Calculated properties

Al (100) deposited on TlInTe2 (100), fit 3 | r²SCAN+rVV10 (remark: this method failed a lab check: work of separation) | work of separation (WoS): 0.405 J/m^2
SrSn0.5Zr0.5O3/LaSc0.5Al0.5O3, pseudomorphic on BaTiO3(001) | a dielectric-dependent hybrid with spin–orbit coupling (remark: this method failed a lab check: barrier for electrons) | ΔEc (LaSc0.5Al0.5O3 relative to SrSn0.5Zr0.5O3): 0.115 eV
XeF4 (10-2) deposited on Li2S (110) | r²SCAN+rVV10 | work of separation (WoS): 4.57 J/m^2 | shortest film–substrate distance: 1.69 Å | dipole potential step across the interface: 2.00 eV
MgBr2/In2Se3-tet heterobilayer | HSE06 with r²SCAN's spin-orbit shift | theoretical Eg(In2Se3-tet): 1.50 eV | theoretical Eg(MgBr2): 5.90 eV